Compound, Space group, System, Functional, Result
CsTi2Se4, R-3m, no spin, PBE, calculated density 4.47 g/cm3; E_coh 4.36 eV per atom; DOS at EF 0.55 per eV per atom
NaFe3O2N2, "Pc, no. 7", -, r²SCAN, calculated density 4.30 g/cm3; decomposition energy ΔEd (compound minus competing phases) 90 meV per atom; E_coh 4.67 eV per atom